First-principles data

Ru5 Si3 (100) [#55], 13.0 Å thick
functional: LDA
density of states N(E) averaged over approximately EF ± 0.2 eV: 0.849 states/eV per atom

Al1 Cr1 Mo1 (110) [#107], 4.4 Å thick
functional: PW91
remark: doubtful: it includes the strain energy of another functional's geometry
γ_surf: 2.17 J/m2

In2SeS [P63mc], sheet, 1 layer
functional: HSE06@PBE
remark: doubtful
electron affinity (EA): 4.10 eV

Ga2 N3 Y1 [#36]
functional: GGA-PBE
remark: doubtful: it includes the strain energy of another functional's geometry
formation enthalpy: -0.71 eV/atom

S1 Se3 Sn1 Ti1 [#8], nanosheet, layer count 1
functional: PBE+D3(BJ)
formation enthalpy: -0.65 eV/atom

epsilon-Cu3Sn [Pmmn], (100) surface, 6.4 Å film
functional: GGA-PBEsol
average nearest-neighbor distance: 2.603 Å
film thickness (nucleus to nucleus): 4.735 Å
separation of the closest pair of atoms: 2.524 Å

cubic strontium dichloride (110), 22.0 Å thick
functional: r²SCAN
ionization potential: 6.47 eV

carborundum (SiC) [#194], neutral silicon vacancy defect, 36 atoms/cell
functional: GGA-PBEsol
mean outward displacement of first-shell atoms from the defect site: 0.065 Å
displacement d_max of the most displaced host atom: 0.428 Å